First-principles data

- Hf3NbV8 [Cm, no. 8], neutral Va(Hf) center (next to 3 Hf, 1 Nb and 12 V), 36-atom cell, μ_i = μ_i(pure element): PBEsol (remark: doubtful: it relaxed to a cell whose proportions differ from the given one's by over 8%) energy of formation 4.11 eV